Crystal	Symmetry	Functional	Formation energy [eV per atom]
Zr2Pt2S2Te5Se	Cm, monoclinic	DFT (PBEsol)	-0.69